Calculated properties

rhombohedral Hf6Zn7 (R-3m), (10-11)-oriented surface, 13.3 Å thick film | DFT-r2SCAN | N(E) within ~0.2 eV of EF 0.919 states/eV per atom
tetragonal Sc2RuZn2 (I4/mmm) | HSE12s (remark: doubtful) | N(E) within ~0.2 eV of EF 0.250 states/eV per atom
TiNi2Al5 (I4/mmm), (100) surface, 9.8 Å film | DFT-PBEsol | N(E) within ~0.2 eV of EF 0.481 states/eV per atom
Ti5Ru6As, (001) surface slab, thickness: approx. 13 Å, indexing: ordered cell | DFT-r2SCAN | N(E) within ~0.2 eV of EF 0.596 states/eV per atom
triclinic Ag5In2Sn2 (P-1), (001)-oriented surface, 11.2 Å thick film | HISS | N(E) within ~0.2 eV of EF 0.278 states/eV per atom
cubic PtCuAl (F-43m), (110)-oriented surface, 10.2 Å thick film | DFT (LDA) | N(E) within ~0.2 eV of EF 0.356 states/eV per atom
monoclinic WTiSiGe3 (C2), (100)-oriented surface, 6.3 Å thick film | r2SCAN+SOC | N(E) within ~0.2 eV of EF 0.603 states/eV per atom
monoclinic Ta8Nb3 (C2/m), (110)-oriented surface, 8.9 Å thick film | HISS | N(E) within ~0.2 eV of EF 0.871 states/eV per atom
orthorhombic LaCo2Zn5 (Immm) | DFT-PBEsol | N(E) within ~0.2 eV of EF 0.567 states/eV per atom | shear modulus (VRH average) 33.31 GPa | E_Hill 88.78 GPa | isotropic Poisson ratio (VRH) 0.333 | longitudinal wave velocity of the polycrystalline aggregate 4.131 km s⁻¹ | polycrystalline transverse sound velocity 2.068 km s⁻¹
trigonal TaWN2 (P3m1), (11-20)-oriented surface, 7.5 Å thick film | DFT-PBEsol (remark: doubtful: the cells may differ in a second way, such as a distortion that only some of them made, so their differences needn't come from the stated change) | N(E) within ~0.2 eV of EF 0.414 states/eV per atom
V4Ni2P3, (010) surface slab, film thickness ca. 10 Å, Miller–Bravais indices {10-10} in the hexagonal parent, W substitution at the outermost V positions | DFT-r2SCAN | N(E) within ~0.2 eV of EF 0.642 states/eV per atom
monoclinic TaNi4Ga (C2/m), (010)-oriented surface, 7.8 Å thick film | DFT-PBEsol | N(E) within ~0.2 eV of EF 0.790 states/eV per atom
tetragonal Nb2Cu (I4/mcm), (101)-oriented surface, 3.8 Å thick film | DFT-r2SCAN | N(E) within ~0.2 eV of EF 0.963 states/eV per atom
rhombohedral CrWN2 (R3m) | DFT-HSE06 (remark: not the ground state) | N(E) within ~0.2 eV of EF 0.319 states/eV per atom | spin polarization ratio near the Fermi energy -3.87 % | largest on-site spin moment 2.904 μ_B
Cr8N (P42/mnm), (100) surface, 12.4 Å film | DFT-r2SCAN | N(E) within ~0.2 eV of EF 0.901 states/eV per atom
monoclinic Y2Al3Si2 (C2/m) | WC | N(E) within ~0.2 eV of EF 0.297 states/eV per atom
cubic Ti2Rh6B (Fm-3m), (111)-oriented surface, 13.5 Å thick film | r2SCAN+rVV10 | N(E) within ~0.2 eV of EF 0.759 states/eV per atom
tetragonal TiRhCu2 (I4/mmm), (100)-oriented surface, 7.1 Å thick film | DFT-PBEsol | N(E) within ~0.2 eV of EF 0.658 states/eV per atom
monoclinic ZnInGa (C2/m) | MVS | N(E) within ~0.2 eV of EF 0.310 states/eV per atom
tetragonal LuPb2 (I4/mmm), (100)-oriented surface, 5.8 Å thick film | r2SCAN+SOC | N(E) within ~0.2 eV of EF 0.834 states/eV per atom
tetragonal ScRu2P2 (I4/mmm), (100)-oriented surface, 7.9 Å thick film | r2SCAN+SOC | N(E) within ~0.2 eV of EF 0.491 states/eV per atom
InBiO2, (10-10) surface slab, thickness: approx. 9 Å, indexing: ordered cell | v2-sregTM | N(E) within ~0.2 eV of EF 0.184 states/eV per atom
rhombohedral Mg3VRh4 (R-3m) | DFT-r2SCAN | N(E) within ~0.2 eV of EF 0.437 states/eV per atom
Ba3Ag5, (110) film, about 9 Å thick, with Ca for the outermost Ba | DFT-HSE06 | N(E) within ~0.2 eV of EF 0.414 states/eV per atom
orthorhombic Ca2ScO3 (Immm) | MS0 | N(E) within ~0.2 eV of EF 0.266 states/eV per atom
trigonal Ir2Pt (P-3m1), (0001)-oriented surface, 13.4 Å thick film | r2SCAN+SOC | N(E) within ~0.2 eV of EF 1.325 states/eV per atom
tetragonal PuOCl (P4/nmm) | MS1 (remark: doubtful) | N(E) within ~0.2 eV of EF 2.116 states/eV per atom | spin polarization ratio near the Fermi energy 100 %
orthorhombic V5Ir (Cmmm) | r2SCAN+rVV10 | N(E) within ~0.2 eV of EF 0.724 states/eV per atom
rhombohedral LaAg2Zn (R-3m), (11-20)-oriented surface, 6.9 Å thick film | r2SCAN+SOC | N(E) within ~0.2 eV of EF 0.742 states/eV per atom
tetragonal Sc3RhAu2 (P4/mmm) | DFT-PBEsol (remark: doubtful) | N(E) within ~0.2 eV of EF 0.769 states/eV per atom
tetragonal BaPdCuGa2 (P4/nmm), (110)-oriented surface, 6.5 Å thick film | DFT-HSE06 | N(E) within ~0.2 eV of EF 0.333 states/eV per atom
phi-AgIn2 (I4/mcm), (100) surface, 6.8 Å film | DFT-HSE06 (remark: doubtful) | N(E) within ~0.2 eV of EF 0.374 states/eV per atom